Simulation summary

Compound  Space group  Case  Method  Remark  Result
In$_{4}$As$_{3}$Te  I$\bar{4}$2m, #121  -  the Boltzmann equation for a metal (on r2SCAN's electron-phonon coupling, with PBEsol's spin-orbit correction)  -  mean free path of electrons at 300 K in r2SCAN, with any correction for spin-orbit coupling 7.4 nm; phonon-limited resistivity at 300 K in r2SCAN, with any correction for spin-orbit coupling 41.94 μΩ cm; resistivity at 300 K of a square wire 8 nm wide in r2SCAN, with any correction for spin-orbit coupling 72.2 μΩ cm; Drude lifetime of the electrons at 300 K in r2SCAN, with any correction for spin-orbit coupling 9.5 fs; ratio of the highest to the lowest resistivity by direction in r2SCAN, with any correction for spin-orbit coupling 1.27; phonon-limited resistivity at 300 K along the best direction in r2SCAN, with any correction for spin-orbit coupling 38.99 μΩ cm
Pr$_{6}$Ga$_{11}$NbO$_{28}$ (praseodymium gallium niobium oxide)  C2, #5  -  DFT-r2SCAN  -  density 6.02 g/cm³; energy above competing phases 22 meV/atom
SrHg2In2  I4/mmm  -  DFT-r2SCAN  -  magnetic moment 0.00 μB/atom
Heusler TiCo$_{2}$Ge (110)  -  -  DFT-r2SCAN  -  work function 4.38 eV
GaSiO$_{3}$  C2/c, #15  -  r2SCANh  without LO-TO splitting  highest zone-center phonon 1133 cm-1
CoI$_{2}$O$_{6}$  P2$_{1}$, #4  -  Boltzmann equation in r2SCAN+U  -  share of the lattice thermal conductivity that is tunnelling between modes at 300 K by the Boltzmann equation in r2SCAN+U 11.85 %; mean width of the phonons, as a share of their frequency, in r2SCAN+U at 300 K 2.6 %
Y$_{2}$SbSe (010)  Pmmn, #59  -  DFT-r2SCAN  -  surface energy 0.52 J/m2
CdSb-type ZnAs  -  -  DFT-r2SCAN  -  formation energy -0.20 eV/atom
Zr$_{15}$VO$_{32}$ (zirconium vanadium oxide)  P1, #1  -  DFT-r2SCAN  -  formation energy -3.65 eV/atom
Hf-Ru-Al compound Hf$_{2}$RuAl$_{3}$  P6$_{3}$/mmc, #194  (10$\bar{1}$0) surface plane  DFT-r2SCAN  -  work function 3.78 eV
hexagonal GaP  -  -  r2SCAN+rVV10  -  lattice thermal conductivity in its best direction at 300 K by the Boltzmann equation in r2SCAN 114.10 W/(m K)
ordered ZnTe$_{0.5}$Se$_{0.5}$  P$\bar{4}$m2, #115  -  DFT-r2SCAN  -  formation energy -0.68 eV/atom
Sc$_{5}$Te$_{3}$ (scandium telluride)  P6$_{3}$/mcm, #193  -  r2SCAN+rVV10  the magnetic order is undecided  largest atomic moment 0.20 μB; magnetisation 0.00 T; size of the spin polarisation at Fermi level 0.00 %; lead of parallel spins over the best other order -5 meV per magnetic atom
Pd-Ag-Bi compound Pd$_{3}$AgBi  P2$_{1}$/m, #11  (112) surface plane  DFT-PBEsol  -  surface energy 1.13 J/m2
ZrMn$_{6}$Si$_{6}$ (zirconium manganese silicide)  P6/mmm, #191  -  Meep, on r2SCAN  -  wire-grid extinction ratio at 248 nm 39.0 dB; wire-grid transmittance at 248 nm 42 %
UNa$_{2}$TeO$_{7}$  Ama2, #40  -  AMSET without the carriers' screening of phonons (r2SCAN's bands fitted to HSE06's, with spin-orbit coupling)  -  mobility of electrons at 900 K by AMSET 0.0 cm²/(V s); peak power factor with electrons at 900 K by AMSET 0.2 μW/(cm K²); Seebeck coefficient with 10¹⁹ electrons per cm³ at 900 K by AMSET -613 μV/K; peak figure of merit with electrons at 900 K for an assumed lattice 0.02; mobility of electrons at 900 K by AMSET along the second-best axis 0.0 cm²/(V s); rate at which polar phonons scatter electrons in the pure crystal at 900 K 364.0 per ps